Calculated properties

Calculations on thermal ALD of Ni2Si on Ni-terminated δ-Ni2Si(100) (axes b < a < c) from Ni(CH2CHCH2)Cp, then SiH2Cl2 (doses: 10 Pa for 2 s then 100 Pa for 10 s, with 5 s purges) with a mean-field microkinetic model on optB88-vdW//rev-vdW-DF2 (worse than guessing on published processes) (remark: this model missed its lab check; growth from the precursor alone may be false; the precursor already loosens a ligand as it lands; the model has no sink for the precursor's carbon, so any that stays limits growth; some by-products' volatility is assumed; self-limited growth, off the film's composition) yield a net Ni growth per cycle at 100 °C of 3.2 atoms/nm² and a net Si growth per cycle at 100 °C of 3.2 atoms/nm².

With a mean-field microkinetic model on optB88-vdW//rev-vdW-DF2 (worse than guessing on published processes), we obtain for thermal ALD of Ni on Ni(111) from NiCl2, then O2, then NH3 (doses: 10 Pa for 2 s then 100 Pa for 10 s then 100 Pa for 10 s, with 5 s purges) (remark: this model missed its lab check; growth may be false or begin too cold, as the functionals may put it too far downhill; saturation is unsure, as dense layers rebuild the surface; self-limited growth, with solid NiO favoured) a net Ni growth per cycle at 200 °C of 0.28 atoms/nm².